Task: estimate the DFT (PBEsol) result for Ti replacing Mo (next to 4 Mo, 2 Ta and 2 W) in Ta2W3Mo3 (Pmm2, no. 25) (1 out of 12).
Answer: D(E) averaged from about 0.4 eV below to about 0.4 eV above EF 0.511 states/eV per atom

When undoped OsP4 (h, triclinic, P-1) is measured, the band gap is 0.6 eV (powder, 450 to 500 K, thermal gap, twice the resistivity activation energy, resistivity vs temperature).
Task: estimate the r2SCAN meta-GGA result for Si replacing P (site 4 of 6) in β-osmium tetraphosphide (1 out of 36).
Answer: calculated maximum bandgap in the neighbourhood of the Fermi energy 1.281 eV and calculated energy gap between occupied and unoccupied states 0.000 eV

Task: estimate the DFT (PBEsol) result for Cd substituting for In in InSeS (P21/c) (1 in 8).
Answer: substitution energy E_sub 0.9 eV

Task: estimate the MACE-MPA-0+D3(BJ) (machine-learned potential) result for a freestanding sheet of HfSeH2 (R-3m, no. 166) (2-layer).
Answer: cleavage energy Ecl 0.7 J m-2